{"formula": "tetragonal CuIn3As2Se2", "sg": "P-4m2, #115", "xc": "r2SCAN+rVV10, with independent particles", "k_film(193 nm)": 2.01, "n_film(193 nm)": 1.44, "film thickness required to reach an optical density of 3 at 193 nm [nm]": 54}
{"formula": "monoclinic ordered Ba0.2Sr0.8O(31-2) surface", "sg": "C2/m, #12", "xc": "r2SCAN meta-GGA", "ionization potential (IP) [eV]": 3.59}